Ba2LuSbO6 (Fm-3m, No. 225)
functional: r²SCAN
ρ_calc: 7.57 g cm⁻³
energy relative to the most stable decomposition products: -120 meV atom⁻¹
E_coh per atom: 5.75 eV per atom

SrRh3Sb2 (strontium rhodium antimonide) (C2/m, No. 12)
functional: PBEsol
ρ_calc: 8.98 g cm⁻³
energy relative to the most stable decomposition products: -4 meV atom⁻¹
total DOS at the Fermi energy: 0.52 per eV per atom